Computed values

Within r2SCAN, Al2FeCsF9 [C2/c, No. 15] is found to have a V/N of 13.0 Å3/atom.